{"compound": "Ba2CaS4Sr", "space_group": "Cmmm, orthorhombic", "method": "SevenNet-l3i5 (machine-learned potential)", "mean atomic volume [A^3/atom]": 30.1}
{"compound": "Ru2Si", "space_group": "Fm-3m", "method": "GGA-PBEsol", "mean atomic volume [A^3/atom]": 14.4}